Calculated properties

- Ge5Si2C in Cmm2, pressure: 12 GPa: PBEsol (remark: without LO-TO splitting) maximum zone-center phonon frequency (no LO-TO splitting) 681 1/cm